First-principles data

formula, space group, system, method, ¹¹B nuclear quadrupole coupling eQV_zz/h [MHz], Voronoi atomic spin population ρ [electrons]
h-BN, P63/mmc, "B on N's site next to Mg on B's site, at the measured lattice, charge +2, spin 1/2, about Cs symmetry, nucleus: B with 3 N at 1.44 to 1.47 Å, 2.66 Å from the atom with the most spin, mean of 2 alike", r2SCAN on HSE06 geometries, 3.76, 0.004